DFT results

At the r2SCAN, fully quasi-harmonic level, TlSe-type KInS$_{2}$ (space group No. 140) shows a fully quasi-harmonic mean linear thermal expansivity at T = 300 K computed with r2SCAN of 28.9 ×10⁻⁶ K⁻¹.
At the DFT (r2SCAN) level, Tm$_{2}$NiAs$_{2}$ (space group No. 194) shows a fully quasi-harmonic mean linear thermal expansivity at T = 300 K computed with r2SCAN of 7.9 ×10⁻⁶ K⁻¹ and a percentage of the positive CTE contribution offset by negative-Grüneisen modes at 300 K (r2SCAN) of 25 %.